First-principles data

Compound, Symmetry, System, Method, Remark, Result
an extra Rh atom in phosphosilicate glass with one P to eight Si, -, mean over cells' lowest sites, PBEsol on r2SCAN geometries, not checked against measurements; the glass is a bond-switching model; inside a band, (3+/2+) defect level above the top of the valence band -0.97 eV
galena (PbS), -, Hf_Pb, r2SCAN+rVV10 with HSE06 band edges + a hydrogenic model with r2SCAN's band mass, "spin-orbit coupling matters here, and is left out; less sure for a partly filled d or f shell; this method missed its lab check", (2+/+) defect level above the top of the valence band 0.80 eV; (2+/+) defect level below the bottom of the conduction band 0.00 eV; (+/0) defect level above the top of the valence band 0.80 eV; (+/0) defect level below the bottom of the conduction band 0.00 eV
sapphire (Al2O3), -, "W_i, net spin 0 μB at charge +6 and 1 μB at charge +5, in a metastable form at charge +5", r2SCAN, the same atoms are lower as another defect; one charge is never the lowest (negative U); an unsure charge correction; one charge would lose its carrier to a band; this method missed its lab check, (6+/5+) defect level above the top of the valence band -0.46 eV; (6+/5+) defect level below the bottom of the conduction band 7.61 eV
Si-I, -, "(S_Si + Ni_i) complex, in its lowest form at each charge", HSE06, -, "(2+/+) defect level above the top of the valence band 0.47 eV; linear pressure coefficient of ε(+2/+1) − E_VBM -1 meV/GPa; pressure coefficient of the (+2/+1) transition level relative to the conduction band, as depth below the CBM -17 meV/GPa"
ordered Mg0.5Zn0.5Se, P-4m2, "Re_Zn, an ordered alloy", DD-RSH-CAM, "spin-orbit coupling matters here, and is left out; less sure for a partly filled d or f shell", (3+/2+) defect level above the top of the valence band 0.44 eV; (3+/2+) defect level below the bottom of the conduction band 3.31 eV; (2+/+) defect level above the top of the valence band 1.03 eV; (2+/+) defect level below the bottom of the conduction band 2.73 eV; (+/0) defect level above the top of the valence band 1.49 eV; (+/0) defect level below the bottom of the conduction band 2.26 eV
HfZrO4, Pc, "interstitial N, net spin 0 μB at charge +3 and 1 μB at charge +2, in a metastable form at charge +3", DD-r2SCAN, -, (3+/2+) defect level above the top of the valence band 1.34 eV; (3+/2+) defect level below the bottom of the conduction band 4.99 eV
4H-SiC, -, "(Sc_Si + H_i) complex, on the quasi-cubic site of Si, net spin 1 μB at charge -1 and 0 μB at charge -2, in a metastable form at charge -1", r2SCAN, one charge is never the lowest (negative U); this method missed its lab check, (-/2-) defect level above the top of the valence band 1.01 eV; (-/2-) defect level below the bottom of the conduction band 1.60 eV
β-Ga2O3, -, "(F_O + v_Ga) complex, on the Ga site with 4 O neighbours at a mean 1.84 Å and the O site with 3 Ga neighbours at a mean 1.91 Å, net spin 3 μB at charge +1 and 2 μB at charge 0, in a metastable form at charge +1", DD-r2SCAN, -, (+/0) defect level above the top of the valence band 1.29 eV; (+/0) defect level below the bottom of the conduction band 4.26 eV
stibnite (Sb2S3), -, "Ba_Sb, on the 4c site with 6 S neighbours at a mean 2.84 Å", HSE06, not checked against measurements, (+/-) defect level above the top of the valence band 0.49 eV; (+/-) defect level below the bottom of the conduction band 1.35 eV
ordered In0.125Al0.875N, Cm, "Mn_i, an ordered alloy", DD-RSH-CAM, a lower state may be missing; less sure for a partly filled d or f shell; this method missed its lab check, (3+/2+) defect level above the top of the valence band 0.35 eV; (3+/2+) defect level below the bottom of the conduction band 4.86 eV
InAl3P4, P-43m, "interstitial Na, an ordered alloy", HSE06 + a hydrogenic model with r2SCAN's band mass, a lower state may be missing; the host's gap may be too narrow; this method missed its lab check, (+/0) defect level above the top of the valence band 2.32 eV; (+/0) defect level below the bottom of the conduction band 0.08 eV
monoclinic HfO2, P2_1/c, "(C_O + Sn_Hf) complex, on the O site with 4 Hf neighbours at a mean 2.20 Å, net spin 1 μB at charge -1 and 0 μB at charge -2", HSE06, one charge is never the lowest (negative U), (-/2-) defect level above the top of the valence band 3.02 eV; (-/2-) defect level below the bottom of the conduction band 2.70 eV